## wurtzite mercury sulfide
PET-MAD-S 1.6 (machine-learned potential) results
remark: doubtful: it includes the strain energy of another functional's geometry
energy relative to the P3221 structure: 36.42 meV/atom